Within MS2, RuZrSr2O6 (I4/m) (ε_biax = -2.4% in the (100) plane) is found to have an electronic density of states near the Fermi level (within about 0.2 eV) of 0.208 states/eV per atom, a spin polarisation in the vicinity of the Fermi level of -99.57 % and a highest spin magnetic moment among all atomic sites of 1.424 Bohr magnetons.